DFT results

compound, case, theory, remark, result
the reaction MoO2Br2* → MoOBr2* + O* on Mo(110) precovered with 14.3 Al per nm², 1.12 nm² cell, optB88-vdW//rev-vdW-DF2, "the same calculation in rev-vdW-DF2 missed its lab check on clean surfaces' barriers; an adsorbed state may be short-lived; it may split as it lands; the barrier may be far too high, as the top wasn't joined to the reactant; no saddle, as the path falls straight to the products", "barrier along the proposed path, relative to the adsorbed reactant 0.35 eV"
reaction Al(iPr-amd)(CH3)2* → Al(iPr-amd)(CH3)* + CH3* on Al/Cu-terminated θ-CuAl2(101), "iPr-amd: N,N'-diisopropylacetamidinate", rev-vdW-DF2, this method missed its lab check; an earlier saddle may be higher; no saddle was found on the path, "barrier along the proposed path, relative to the adsorbed reactant 0.30 eV; Ea,app along the proposed path (gas-phase reactant as reference) -0.70 eV"